[transition-state theory on RPBE with r2SCAN+rVV10's prefactor] single Bi adatom at a type-A step edge (square microfacet) of Al(111) (remark: the same calculation in r2SCAN+rVV10 missed its lab check on barriers; only a scale, as the barrier is under 3 kT): rate per path of hopping on the terrace (400 °C) = 7.2e+10 s⁻¹
[transition-state theory on r2SCAN+rVV10 with PBEsol's prefactor] single Ta adatom at a type-A step edge (square microfacet) of Pd(111) (remark: this method missed its lab check on barriers; the adatom is metastable, as it's lower once it enters or rearranges the surface; the program warned about an electronic state; the slab's magnetism may be an artefact; the prefactor is assumed, and may be tenfold off; only a scale, as the barrier is under 3 kT): rate per path of hopping on the terrace (400 °C) = 2.5e+11 s⁻¹
[transition-state theory on PBEsol with r2SCAN+rVV10's prefactor] adsorbed W monomer at a type-B step (triangular microfacet) on Os(0001) (remark: the same calculation in r2SCAN+rVV10 missed its lab check on barriers): rate per path of hopping on the terrace (25 °C) = 0.37 s⁻¹, rate per path of hopping on the terrace (100 °C) = 140 s⁻¹, rate per path of hopping on the terrace (250 °C) = 120000 s⁻¹, rate per path of hopping on the terrace (400 °C) = 5.3e+06 s⁻¹
[transition-state theory on PBEsol] single Zn adatom at a type-A step edge (square microfacet) of Rh(111) (remark: the same calculation in r2SCAN+rVV10 missed its lab check on barriers): rate per path of hopping on the terrace (25 °C) = 2.4e+10 s⁻¹, rate per path of hopping on the terrace (100 °C) = 5.9e+10 s⁻¹
[transition-state theory on r2SCAN+rVV10] single Mn adatom at a type-A step edge (square microfacet) of Mg(0001) (remark: this method missed its lab check on barriers; the adatom is metastable, as it's lower once it enters or rearranges the surface; only a scale, as the barrier is under 3 kT): rate per path of hopping on the terrace (25 °C) = 8.9e+11 s⁻¹, rate per path of hopping on the terrace (100 °C) = 9.6e+11 s⁻¹, rate per path of hopping on the terrace (250 °C) = 1e+12 s⁻¹, rate per path of hopping on the terrace (400 °C) = 1.1e+12 s⁻¹
[transition-state theory on RPBE with PBEsol's prefactor] one adsorbed Ti atom at a B-type step (triangular, {111}-like step face) on Ti(0001) (remark: the same calculation in r2SCAN+rVV10 missed its lab check on barriers; functionals disagree on its spin; only a scale, as the barrier is under 3 kT): rate per path of hopping on the terrace (25 °C) = 5.6e+11 s⁻¹, rate per path of hopping on the terrace (100 °C) = 6.7e+11 s⁻¹, rate per path of hopping on the terrace (250 °C) = 8.3e+11 s⁻¹, rate per path of hopping on the terrace (400 °C) = 9.3e+11 s⁻¹
[transition-state theory on RPBE with r2SCAN+rVV10's prefactor] stepped Pt(100) surface with a single Sb adatom at a close-packed step (remark: the same calculation in r2SCAN+rVV10 missed its lab check on barriers): rate per path of hopping on the terrace (25 °C) = 1.3e-06 s⁻¹, rate per path of hopping on the terrace (100 °C) = 0.0063 s⁻¹, rate per path of hopping on the terrace (250 °C) = 97 s⁻¹, rate per path of hopping on the terrace (400 °C) = 20000 s⁻¹
[transition-state theory on r2SCAN+rVV10] single Cu adatom at a type-A step edge (square microfacet) of Re(0001) (remark: this method missed its lab check on barriers): rate per path of hopping on the terrace (25 °C) = 2.2e+09 s⁻¹, rate per path of hopping on the terrace (100 °C) = 9e+09 s⁻¹, rate per path of hopping on the terrace (250 °C) = 4.4e+10 s⁻¹, rate per path of hopping on the terrace (400 °C) = 1.1e+11 s⁻¹
[transition-state theory on r2SCAN+rVV10] adsorbed Sb monomer at a type-B step (triangular microfacet) on Au(111) (remark: this method missed its lab check on barriers): rate per path of hopping on the terrace (25 °C) = 1.4e+10 s⁻¹, rate per path of hopping on the terrace (100 °C) = 3.9e+10 s⁻¹
[transition-state theory on r2SCAN+rVV10 with PBEsol's prefactor] a single Sn adatom at a B step (with a triangular microfacet) of Ru(0001) (remark: this method missed its lab check on barriers; the program warned about an electronic state; the slab's magnetism may be an artefact; only a scale, as the barrier is under 3 kT): rate per path of hopping on the terrace (400 °C) = 1.3e+11 s⁻¹
[transition-state theory on r2SCAN+rVV10] single Sb adatom at a type-A step edge (square microfacet) of Ir(111) (remark: this method missed its lab check on barriers): rate per path of hopping on the terrace (25 °C) = 2.6e+06 s⁻¹, rate per path of hopping on the terrace (100 °C) = 4e+07 s⁻¹, rate per path of hopping on the terrace (250 °C) = 9.3e+08 s⁻¹, rate per path of hopping on the terrace (400 °C) = 5.3e+09 s⁻¹
[transition-state theory on r2SCAN+rVV10 with PBEsol's prefactor] a single In adatom at a close-packed step of Nb(110) (remark: this method missed its lab check on barriers; the program warned about an electronic state; the slab's magnetism may be an artefact; only a scale, as the barrier is under 3 kT): rate per path of hopping on the terrace (250 °C) = 7.5e+10 s⁻¹, rate per path of hopping on the terrace (400 °C) = 1.4e+11 s⁻¹
[transition-state theory on r2SCAN+rVV10] single W adatom at a type-A step edge (square microfacet) of Cu(111) (remark: this method missed its lab check on barriers; the adatom is metastable, as it's lower once it enters or rearranges the surface; only a scale, as the barrier is under 3 kT): rate per path of hopping on the terrace (25 °C) = 5.8e+10 s⁻¹, rate per path of hopping on the terrace (100 °C) = 1.1e+11 s⁻¹, rate per path of hopping on the terrace (250 °C) = 2.1e+11 s⁻¹, rate per path of hopping on the terrace (400 °C) = 3.1e+11 s⁻¹